Computed values

Task: estimate the HISS+SOC result for the (110) facet of BaSn$_{2}$O$_{3}$ (C2/c, monoclinic) (10.0 Å film) (remark: doubtful: it includes the strain energy of another functional's geometry).
Answer: surface energy 0.4 J/m2

Q: What does r2SCAN+SOC give for the (010) facet of Rb$_{2}$AgTaS$_{4}$ (Fddd, orthorhombic) (10.1 Å film) (remark: doubtful: it includes the strain energy of another functional's geometry)?
A: The surface energy is 0.2 J/m2.

Q: What does r2SCAN+SOC give for the (010) facet of AgCdInSe$_{3}$ (Cm, monoclinic) (4.3 Å film) (remark: doubtful: it includes the strain energy of another functional's geometry)?
A: The surface energy is 0.3 J/m2.

Task: estimate the r2SCAN meta-GGA result for the (11$\bar{2}$0) facet of RbNaPb$_{2}$As$_{2}$ (P3m1, trigonal) (10.7 Å film).
Answer: surface energy 0.4 J/m2

Task: estimate the MACE-MPA-0 (machine-learned potential) result for the (001) facet of YbAuIn$_{2}$ (Cmcm, orthorhombic) (11.3 Å film).
Answer: surface energy 0.8 J/m2

Task: estimate the HSE06 hybrid DFT result for the (10$\bar{1}$0) facet of HfZr$_{2}$C$_{3}$ (P$\bar{3}$m1, trigonal) (11.4 Å film) (remark: doubtful: it includes the strain energy of another functional's geometry).
Answer: surface energy 4.1 J/m2

Task: estimate the HISS result for the (11$\bar{2}$0) facet of RhAl$_{3}$S$_{6}$ (R$\bar{3}$, rhombohedral) (12.0 Å film) (remark: doubtful: it includes the strain energy of another functional's geometry).
Answer: surface energy 0.7 J/m2

Q: What does rev-vdW-DF2 give for the (10-11) surface of Sc2Hf3N4 (P-3m1) (10.8 Å film) (remark: doubtful: it includes the strain energy of another functional's geometry)?
A: The surface energy is 2.5 J/m2.

Task: estimate the HSE06 hybrid DFT result for the (100) facet of ScCoFeGe$_{2}$ (I$\bar{4}$m2, tetragonal) (7.7 Å film) (remark: doubtful: it includes the strain energy of another functional's geometry).
Answer: surface energy 0.7 J/m2

Q: What does GGA-PBEsol give for the (110) facet of TiNb (I4/mmm, tetragonal) (4.9 Å film)?
A: The surface energy is 2.1 J/m2.

Q: What does PBEsol+D3(BJ) give for the (010) facet of AgZnGaSe$_{3}$ (Cm, monoclinic) (10.0 Å film) (remark: doubtful: it includes the strain energy of another functional's geometry)?
A: The surface energy is 0.6 J/m2.

Task: estimate the r2SCAN meta-GGA result for the (100) facet of ordered Ta$_{0.5}$Nb$_{0.5}$C (P4/nmm, tetragonal) (4.7 Å film).
Answer: surface energy 3.5 J/m2

Task: estimate the r2SCAN+SOC result for the (110) facet of Ba$_{4}$Mg$_{5}$La (P4/mmm, tetragonal) (8.9 Å film) (remark: doubtful: it includes the strain energy of another functional's geometry).
Answer: surface energy 0.5 J/m2

Q: What does r2SCAN meta-GGA give for the (010) facet of Pb$_{3}$SnSSe$_{3}$ (Cm, monoclinic) (10.6 Å film)?
A: The surface energy is 0.4 J/m2.

Task: estimate the GGA-PBEsol result for the (110) facet of In$_{2}$AlAs$_{3}$ (Cmc2$_{1}$, orthorhombic) (4.1 Å film).
Answer: surface energy 0.5 J/m2

Q: What does HSE06 hybrid DFT give for the (010) facet of PtNiCu$_{2}$Al$_{6}$ (Cm, monoclinic) (4.1 Å film) (remark: doubtful: it includes the strain energy of another functional's geometry)?
A: The surface energy is 1.4 J/m2.

Task: estimate the r2SCAN+D3(BJ)-ATM result for the (010) facet of Nb$_{2}$IrPdSi$_{2}$ (Pmc2$_{1}$, orthorhombic) (7.3 Å film).
Answer: surface energy 3.0 J/m2

Q: What does GGA-PBEsol give for the (001) facet of PtSbAs (P2$_{1}$3, cubic) (12.4 Å film)?
A: The surface energy is 1.1 J/m2.

Task: estimate the HSEsol+SOC result for the (11-20) surface of CsPtF6 (R-3m) (12.0 Å film) (remark: doubtful: it includes the strain energy of another functional's geometry).
Answer: surface energy 0.1 J/m2

Q: What does r2SCAN meta-GGA give for the (110) facet of Nb$_{4}$Ru$_{5}$Zn (P4/mmm, tetragonal) (8.9 Å film)?
A: The surface energy is 2.1 J/m2.

Q: What does HSE06 hybrid DFT give for the (100) facet of Pd$_{2}$Au$_{3}$Sn$_{2}$ (C2/m, monoclinic) (4.6 Å film) (remark: doubtful: it includes the strain energy of another functional's geometry)?
A: The surface energy is 1.0 J/m2.

Task: estimate the MACE-MPA-0 (machine-learned potential) result for the (11-20) surface of Ca2LaZn2Ga2 (R-3m) (6.6 Å film).
Answer: surface energy 0.8 J/m2

Q: What does PET-OMAD-S (machine-learned potential) give for the (110) facet of Ti$_{8}$Nb (I4/mmm, tetragonal) (12.3 Å film)?
A: The surface energy is 1.6 J/m2.

Task: estimate the r2SCAN meta-GGA result for the (11$\bar{2}$0) facet of SrAg$_{2}$Te$_{2}$ (P$\bar{3}$m1, trigonal) (9.3 Å film).
Answer: surface energy 0.4 J/m2

Task: estimate the DFT-LDA result for the (111) facet of VRh$_{3}$ (Pm$\bar{3}$m, cubic) (6.5 Å film) (remark: doubtful: it includes the strain energy of another functional's geometry).
Answer: surface energy 2.8 J/m2

Q: What does GGA-PBEsol give for the (110) surface of SrCu3Ge2 (C2/m) (3.9 Å film)?
A: The surface energy is 1.2 J/m2.

Task: estimate the r2SCAN+SOC result for the (100) surface of LaZnRhGe2 (I-4m2) (8.3 Å film).
Answer: surface energy 1.3 J/m2

Q: What does BLYP+D3 give for the (10$\bar{1}$0) facet of NaLi$_{2}$LaP$_{2}$ (P$\bar{3}$m1, trigonal) (11.1 Å film) (remark: doubtful: it includes the strain energy of another functional's geometry)?
A: The surface energy is 1.5 J/m2.

Q: What does PET-OMat-S (machine-learned potential) give for the (10$\bar{1}$0) facet of Pd$_{2}$AgSn$_{2}$ (P$\bar{3}$m1, trigonal) (3.9 Å film)?
A: The surface energy is 1.0 J/m2.

Task: estimate the r2SCAN+SOC result for the (11$\bar{2}$0) facet of CaSn$_{2}$Te$_{3}$ (P$\bar{3}$m1, trigonal) (11.1 Å film) (remark: doubtful: it includes the strain energy of another functional's geometry).
Answer: surface energy 0.4 J/m2

Task: estimate the PET-OMAD-S (machine-learned potential) result for the (101) facet of Mg$_{3}$IrAu$_{2}$ (P4/mmm, tetragonal) (15.0 Å film).
Answer: surface energy 1.4 J/m2

Q: What does GGA-PBEsol give for the (100) surface of UAsS (P4/nmm) (3.8 Å film)?
A: The surface energy is 1.1 J/m2.